First-principles data

* anatase TiO2 with 4 Sn for Ti in 8 formula units, one quasi-random cell, stress-free, space group P2221: r2SCAN+rVV10 (remark: not checked against measurements) average distance from Sn to its bonded neighbors 2.042 Å, effective co-ordination number of tin 5.9, average distance from Ti to its bonded neighbors 1.963 Å, effective co-ordination number of titanium 6